Simulation summary

SrLaIr4 (F-43m) by HISS -> N(E) within ~0.2 eV of E<sub>F</sub> 0.719 states/eV per atom
orthorhombic TaHf<sub>3</sub>CN<sub>3</sub> (Pmm2, no. 25) by PBEsol -> electron-phonon resistivity at 300 K 21.5 μΩ-cm